[LDA] InGa5N3Sb3 in No. 8: density of states within about 0.4 eV of the Fermi level = 0.214 states/eV per atom